Simulation summary

GaCo3Fe2 (P-3m1) was studied in DFT-PBEsol, where its net spin moment equals 1.6 Bohr magnetons per atom.
Cu5Si (P-62m) was studied in r2SCAN+rVV10, where its net spin moment equals 0.0 Bohr magnetons per atom.
Within r2SCAN+rVV10, BTe (P63/mmc) is found to have a net spin moment of 0.0 Bohr magnetons per atom.
Within r2SCANh, Ba8Sr8Ti15SnO48 (I4mm) is found to have a net spin moment of 0.0 Bohr magnetons per atom.
Within r2SCAN+rVV10, ScSbO3 (R3m) is found to have a net spin moment of 0.0 Bohr magnetons per atom.
Within DFT (r2SCAN), Al3CoTa2 (R-3m) is found to have a net spin moment of 0.0 Bohr magnetons per atom.
Li4Mn2P3O12 (P-1) was studied in r2SCAN+U, where its net spin moment equals 0.0 Bohr magnetons per atom.
Be16OSe8S7 (I-42m) was studied in r2SCANh, where its net spin moment equals 0.0 Bohr magnetons per atom.
Within DFT (r2SCAN), Rh6Sn5B2 (P-62m) is found to have a net spin moment of 0.0 Bohr magnetons per atom.
FeAs3O9 (Cc) was studied in r2SCAN+U, where its net spin moment equals 0.0 Bohr magnetons per atom.
Sb3Se4 (R-3m) was studied in r2SCAN+rVV10, where its net spin moment equals 0.0 Bohr magnetons per atom.
Within DFT (r2SCAN), ScMg2Au3 (P-3m1) is found to have a net spin moment of 0.0 Bohr magnetons per atom.